Calculations on Ga2Hf5N3 (gallium hafnium nitride) (space group R-3m, No. 166) with Eliashberg theory (on r²SCAN's linear response, with PBEsol's spin-orbit correction) yield a product of λ and the phonons' mean square energy in r2SCAN, with any correction for spin-orbit coupling of 400 meV² and a logarithmic mean energy of the phonons that couple of 19.4 meV.